[r2SCAN meta-GGA] amorphous InGaZnO₄ with a low mass density of 4.75 g cm⁻³, O atom (bonded to 1 In, 1 Ga and 1 Zn at 1.83 to 2.09 Å), melt-quench model no. 3, without defects (remark: such values missed their lab check; a learned potential made the glass): quadrupole coupling C_Q of ¹⁷O = 4.37 MHz, field-gradient asymmetry η = 0.68